Formula & Space group & System & measured & Theory & Remark & net spin moment [μ_B/atom] \\
\hline
CoNi$_{5}$ (101) & P4/mmm & film 7.1 angstroms in thickness & - & DFT (PBEsol) & - & 0.86 \\
MnCo$_{3}$ (0001) & R$\bar{3}$m & film 3.9 angstroms in thickness & - & DFT (r2SCAN) & - & 2.33 \\
Fe3PtNi2 & P4/mmm & (110) surface, 5.5 Å film & - & HSEsol & - & 1.93 \\
CoPt$_{3}$Ni$_{2}$ (100) & C2/m & film 6.5 angstroms in thickness & - & DFT (PBEsol) & - & 0.79 \\
FeNi$_{2}$ (001) & Cmcm & film 8.7 angstroms in thickness & - & hybrid DFT (HSE06) & doubtful: the cells may be in different spin or electronic states, so their differences needn't come from the stated change & 1.60 \\
V$_{3}$Ru$_{2}$Fe$_{2}$ (0001) & R$\bar{3}$m & film 17.7 angstroms in thickness & - & DFT (PBEsol) & - & 0.33 \\
Cr$_{4}$AuGeC$_{2}$ (11$\bar{2}$0) & P$\bar{6}$m2 & film 4.3 angstroms in thickness & - & DFT (r2SCAN) & - & 0.73 \\
Fe$_{3}$Al$_{2}$B$_{2}$ & Cmmm & - & - & DFT (r2SCAN) & - & 0.33 \\
Co$_{2}$Pt$_{2}$NiAl & - & (010) slab, about 7 Å thick, orientation given in the ordered crystal's axes, with ruthenium in place of the outermost aluminum & - & hybrid DFT (HSE06) & - & 1.14 \\
Cs$_{4}$RuO$_{4}$ (010) & C2/m & film 13.2 angstroms in thickness & - & HISS & - & 0.22 \\
MnCuO$_{2}$ & I4$_{1}$22 & - & - & rMS-RPBEl & - & 1.00 \\
SmVO4 & - & (101) film, about 9 Å thick, with S for the outermost O & - & DFT (PBEsol) & - & 0.83 \\
UPt & R$\bar{3}$m & - & UPt (phase not stated): saturation moment per atom = 0.25 μB & DFT (LDA) & - & 0.00 \\
MnFe3Co & Imm2 & - & - & DFT (PBEsol) & doubtful & 0.12 \\
wolframite-type FeMoO4 & - & - & - & optB86b-vdW+SOC & - & 0.67 \\
SrRuNiO$_{6}$ (11$\bar{2}$0) & P312 & film 10.0 angstroms in thickness & - & DFT (LDA) & doubtful & 0.03 \\
La$_{2}$RuCo$_{3}$ (10$\bar{1}$0) & P6$_{3}$/mmc & film 13.3 angstroms in thickness & - & hybrid DFT (HSE06) & - & 0.87 \\
PdNi$_{3}$ (10$\bar{1}$0) & R$\bar{3}$m & film 3.7 angstroms in thickness & - & SOGGA & - & 0.65 \\
Co2Ni2GeSi3 & Fmm2 & - & - & DFT (LDA) & - & 0.07 \\
Ni$_{2}$Si & - & (100) slab, around 8 angstroms thick, outermost nickel swapped out for cobalt & - & DFT (LDA) & - & 0.04 \\
CrPd8 & I4/mmm & - & - & DFT (r2SCAN) & not the ground state & 0.25 \\
VRhMn$_{2}$Se$_{8}$ & P$\bar{1}$ & - & - & DFT (LDA) & - & 0.53 \\
Li$_{2}$IrBr$_{6}$ & P$\bar{3}$1m & - & - & LAK & - & 0.11 \\
CoAu$_{2}$Zn$_{5}$ & - & (100) slab, about 8 Å thick, orientation given in the ordered crystal's axes, with silver in place of the outermost gold & - & DFT (r2SCAN) & doubtful: the cell isn't fully relaxed & 0.14 \\
Heusler GdCu$_{2}$In (110) & - & film 9.3 angstroms in thickness & - & DFT (r2SCAN) & - & 1.86 \\
K$_{2}$MoCl$_{4}$Br$_{2}$ & C2/m & - & - & DFT (r2SCAN) & - & 0.22 \\
Fe$_{5}$Ga (010) & C2/m & film 8.0 angstroms in thickness & - & DFT (LDA) & - & 1.95 \\
Gd$_{2}$Te$_{3}$ & Pnma & - & - & DFT (PBEsol) & - & 2.80 \\
VPd$_{5}$ & Cmmm & - & - & BEEF-vdW & - & 0.18 \\
MnGe$_{2}$ (100) & I4/mcm & film 11.7 angstroms in thickness & - & optB86b-vdW & - & 0.78 \\
CrRu$_{5}$Si$_{4}$ & P4/mmm & - & - & OFR2 & not the ground state & 0.24 \\
Fe$_{5}$Si & Cmmm & - & - & N12 & - & 1.45 \\